Task: estimate the r²SCAN result for the fcc Ir(111) / 12.1 C atoms per nm² / fcc Ir(111) junction (listed from the bottom up, close-packed rows parallel, the two leads aligned) (remark: this method missed its lab check; an idealized interface; a lower structure may exist).
Answer: work of separation (at the weakest cut) 3.09 J/m²

Task: estimate the RPBE result for the Σ89 (850)[001] symmetric tilt grain boundary in fcc Cu (remark: not checked against measurements).
Answer: work of separation 2.05 J/m²

Task: estimate the GGA-PBEsol result for the hcp Ru(0001)/3.5 S atoms per nm²/hcp Ru(0001) junction (listed from the bottom up, close-packed rows parallel) (remark: the same calculation in r2SCAN missed its lab check; an idealized interface; the parted faces rebuild).
Answer: work of separation (at the weakest cut) 4.66 J/m²

Task: estimate the r²SCAN result for the Σ29 (730)[001] symmetric tilt grain boundary in bcc Mo (remark: not checked against measurements).
Answer: work of separation 4.50 J/m²